First-principles data

[PET-MAD-S 1.6 (machine-learned potential)] Au2HgGeTe4 (I-42m, #121), +1% uniaxial strain along [100]: volume per atom = 31.7 A^3/atom